β-PtO₂, temperature: 600, doping: 21 by r2SCAN with spin-orbit coupling → maximum n-type power factor at 600 K (τ = 10 fs) 78.1 μW/(cm K²), maximum n-type power factor along the best axis at 600 K (τ = 10 fs) 82.0 μW/(cm K²), hole transport effective mass at 600 K and a carrier density of 10²¹ cm⁻³ 2.20 m₀, p-type PF_max (600 K, τ = 10 fs) 65.8 μW/(cm K²), peak thermoelectric power factor (PF) for holes along the most favourable axis at 600 K with a constant relaxation time of 10 fs 93.5 μW/(cm K²)
Ba₄BiAsO [I4mm, #107] by DD-RSH-CAM with spin-orbit coupling → calculated smallest vertical gap relative to the band gap E_g, both from DD-RSH-CAM 0.00 eV
Ba₅CdSb₂ [I4/mcm, #140] by r2SCAN+rVV10 → largest atom-resolved magnetic moment 0.14 μ_B, saturation magnetic polarisation J_s 0.02 T, unsigned degree of spin polarisation at E_F 33 %, energy by which FM order is favored over the best competing order 31 meV per magnetic atom
TmIrSn [P-62m] by r²SCAN → formation energy from the elements -0.9 eV/atom
Na₃NbO₄ [I-42m, #121] by r²SCAN → static relative permittivity 5
NaBeF₃ [P2₁/c, #14] by r2SCAN+rVV10 → formation energy from the elements -3.3 eV/atom
epsilon-ZrH2 [I4/mmm] by phonons alone in PBEsol, at 300 K → electron mean free path at room temperature 15.7 nm
ordered CsBr₀.₅Cl₂.₅ [P2₁/m, #11] by HSE → calculated energy gap 4.1 eV